Compound, System, Method, Remark, Electron affinity [eV]
SbScSe2Te, atomically thin sheet, GGA-PBEsol, doubtful, 4.07
CdMgCl4, "atomically thin sheet, both in-plane lattice constants changed by +3.2%", HSE, -, 3.51